With PBE0, we obtain for Ti substituting for Ta in K4Ta3BiO12 (Im-3m) (1 in 6) a calculated highest occupied to lowest unoccupied eigenvalue gap of 0.000 eV.

Calculations on Cd incorporated on the Al sublattice (3-fold site) in YAl<sub>3</sub>C<sub>3</sub> (P6<sub>3</sub>/mmc, no. 194) (1 in 24) with LDA yield a calculated highest occupied to lowest unoccupied eigenvalue gap of 0.000 eV.

Calculations on Zn incorporated on the Ti sublattice in cubic SrTiO<sub>3</sub> (Pm-3m, no. 221) (1 in 8) with PBE0 (remark: doubtful: a hybrid seldom loses a moment, so this one has probably kept a false state from its start) yield a calculated highest occupied to lowest unoccupied eigenvalue gap of 0.000 eV, a total spin moment m<sub>s</sub> of the cell of 0.000 Bohr magnetons and a largest atomic spin magnetic moment of 0.009 Bohr magnetons.

With CAM-B3LYP, we obtain for Mo incorporated on the Zr sublattice in zircon (ZrSiO<sub>4</sub>) (1 in 6) a calculated highest occupied to lowest unoccupied eigenvalue gap of 0.000 eV, a total spin moment m<sub>s</sub> of the cell of 2 Bohr magnetons and a largest atomic spin magnetic moment of 1.452 Bohr magnetons.